crystal, space group, system, functional, valence band maximum below the vacuum level [eV]
(112)-oriented AlHO4Sr3 surface, "I4/mcm, tetragonal", "outermost layer half a plane of Sr4O2, subsurface 2 O, from the bulk band edges", r2SCAN meta-GGA, 3.14
(20-1)-oriented BaCu2F8 surface, "C2, monoclinic", "outermost layer F, subsurface F and Cu, from the bulk band edges", r2SCAN meta-GGA, 8.84